Simulation summary

Compound & Symmetry & Method & Remark & Average nearest-neighbor distance at the 12-coordinate In site [Å] \\
\hline
Mn3In2Si & Cmmm & DFT-r2SCAN & doubtful: the cells may differ in a second way, such as a distortion that only some of them made, so their differences needn't come from the stated change & 2.964 \\